Simulation summary

formula, space group, case, theory, strain energy [meV atom⁻¹], avg. in-plane stress (+ = tension) [GPa]
In2Ga3AlN6, Cm, "+1.5% biaxial strain in the (100) plane, other dimensions held", GFN1-xTB (tight binding), 4.024, 2.935